First-principles data

VCd3Ga3 (space group R-3m) by DFT (PBEsol) → incompressibility 89 GPa
CrW₂V₅ (space group I4/mmm, No. 139) by DFT (PBEsol) → incompressibility 236 GPa
CuNaCsP (space group P2₁/m, No. 11) by DFT (PBEsol) → incompressibility 21 GPa
Mg2Pd3Sb (space group P-3m1) by PET-OMat-S (machine-learned potential) → incompressibility 101 GPa